Simulation summary

Formula, Space group, Functional, Formation energy [eV per atom]
iridium nickel tin germanide (Ir₇NiSn₃Ge), "Cm, monoclinic", r2SCAN, -0.01